At the rev-vdW-DF2 level, the reaction Al(C2H5)(acac)* → Al(C2H5)* + acac* on Al/Cu-terminated η2-CuAl(001) (axes b < c < a) (acac: acetylacetonate) shows a Al-O distance in the transition state (breaking bond) of 3.10 Å, a magnitude of the transition state's imaginary frequency (rigid slab) of 49 cm-1 and a zero-point correction to the forward barrier of -0.03 eV.